First-principles data

Compound & Symmetry & System & Method & Total spin-up minus spin-down population of the La atoms [electrons] & Total spin-up minus spin-down population of the N atoms [electrons] & Total spin-up minus spin-down population of the O atoms [electrons] \\
\hline
hexagonal lanthanum oxide & P3̄m1 & N_O–v_O complex, charge state 0, total spin 1/2, on two O sites coordinated by 6 and 4 La atoms at average distances of 2.73 and 2.39 Å respectively, approximate point group Cs & DD-PBE0 on HSE06 geometries & 0.74 & 0.03 & 0.23 \\